Calculated properties

We ran r2SCAN+rVV10//rev-vdW-DF2 on HN(CH3)2 on Al-terminated RuAl(100) (remark: the same calculation in rev-vdW-DF2 missed its lab check) and found that its adsorption energy ΔE_ads (exothermic negative) is -1.22 eV and its energy of formation from CH4(g), NH3(g) and H2(g) is 0.90 eV.
When BCl3 at the mono-H-terminated Si(111) surface, one H per topmost Si (undissociated, 0.87 molecules/nm²) is calculated with r2SCAN+rVV10 (remark: not checked against measurements), the adsorbate binding energy Eb (more negative = stronger binding) is -0.24 eV.
When Et2O adsorbed on α-cristobalite SiO2(101) with 4.9 single silanols per nm² (undissociated, 0.61 molecules/nm²) is calculated with HSE06-D3//r2SCAN+rVV10 (remark: the same calculation in r2SCAN+rVV10 missed its lab check), the adsorbate binding energy Eb (more negative = stronger binding) is -0.81 eV.
When CH3OH on Si-terminated CoSi2(111) is calculated with optB88-vdW//rev-vdW-DF2 (remark: the same calculation in rev-vdW-DF2 missed its lab check), the adsorption energy ΔE_ads (exothermic negative) is -0.56 eV and the energy of formation from CH4(g), H2O(g) and H2(g) is 0.59 eV.
When InCl3 adsorbed on TiN(111), with a full layer of NH in the places of the next N (coverage 1.08 per nm², intact) is calculated with rev-vdW-DF2 (remark: not checked against measurements; an idealized termination; counts from the monomer, though the vapour can be largely dimers), the adsorbate binding energy Eb (more negative = stronger binding) is -1.57 eV.
When CH2CCH2 on N-terminated ε-TaN(10-11) is calculated with optB88-vdW//rev-vdW-DF2 (remark: the same calculation in rev-vdW-DF2 missed its lab check), the adsorption energy ΔE_ads (exothermic negative) is -3.39 eV and the reaction energy of formation from gaseous CH4 and gaseous H2 is 1.25 eV.
We ran RPBE//rev-vdW-DF2 on Nb(CH3)3Cl2 on Si-terminated NbSi2(10-12) (remark: the same calculation in rev-vdW-DF2 missed its lab check) and found that its adsorption energy ΔE_ads (exothermic negative) is 0.41 eV and its formation energy relative to Nb(s), CH4(g), HCl(g) and H2(g) is 1.87 eV.
We ran rev-vdW-DF2 on Ru(tmm)(CO)3 adsorbed on Ru(0001) precovered with 5.0 O per nm² (1.59 nm² cell, tmm: trimethylenemethane) (remark: this method missed its lab check on clean surfaces) and found that its adsorption energy ΔE_ads (exothermic negative) is -2.58 eV.
We ran r2SCAN+rVV10 on N,N'-diisopropylformamidine adsorbed on hydroxylated α-Al2O3(0001), with 15.3 bridging OH per nm² (coverage 0.73 per nm², intact) (remark: not checked against measurements) and found that its adsorbate binding energy Eb (more negative = stronger binding) is -1.05 eV.
When AlEt3 adsorbed on bare NiAl(110) (coverage 1.08 per nm², intact) is calculated with rev-vdW-DF2 (remark: the same calculation in r2SCAN+rVV10 missed its lab check; counts from the monomer, though the vapour can be largely dimers), the adsorbate binding energy Eb (more negative = stronger binding) is -1.19 eV.
When SO2 on clean Ge(100)-p(2×2) with buckled dimers (undissociated, 0.78 molecules/nm²) is calculated with ωB97M-V//r2SCAN+rVV10 (remark: the same calculation in r2SCAN+rVV10 missed its lab check), the adsorbate binding energy Eb (more negative = stronger binding) is -1.30 eV.
We ran rev-vdW-DF2 on adsorbed CH2CCHCCH on Al-terminated θ-CuAl2(001) (remark: this method missed its lab check) and found that its adsorption energy ΔE_ads (exothermic negative) is -3.44 eV and its reaction energy of formation from gaseous CH4 and gaseous H2 is 5.93 eV.